Calculated properties

quartz (SiO$_{2}$) (P3$_{2}$21, no. 154), complex formed by O-site C and O-site C, charge -1, spin 1/2, about C1 symmetry, nucleus: O with 2 Si at 1.60 to 1.65 Å, 2.86 Å from the atom with the most spin by r²SCAN on HSE06 geometries => quadrupolar coupling constant χ of oxygen-17 -4.69 MHz, Voronoi spin population of the atom 0.024 electrons
monoclinic HfO$_{2}$, Hf-site W, charge -2, spin 1, about C1 symmetry, nucleus: O with 2 Hf at 2.01 to 2.04 Å and 1 W at 2.05 Å, 2.05 Å from the atom with the most spin by r²SCAN on HSE06 geometries (remark: this charge is never the stable one) => quadrupolar coupling constant χ of oxygen-17 1.75 MHz, Voronoi spin population of the atom 0.098 electrons